DFT results

Calculations on Sb4SeTe5 [C2/m, No. 12] with PET-MAD-S 1.6 (machine-learned potential) yield a G_VRH of 14.51 GPa, an aggregate Young's modulus Y (VRH) of 35.87 GPa, an isotropic Poisson ratio (VRH) of 0.236, an isotropic aggregate V_P of 2.642 km/s, a transverse elastic wave velocity in the polycrystal of 1.552 km/s and a Debye temperature derived from elastic moduli of 159.4 K.